crystal	space group	system	theory	E$_{vac}$ − E$_{CBM}$ [eV]
1T-HfSe$_2$	-	atomically thin sheet, N = 5 layers	r2SCAN	5.10
rhombohedral As1 Ga1 In1 Sb1	R3m, No. 160	(11$\bar{2}$0) face, 6.6 Å thick film	LDA	4.54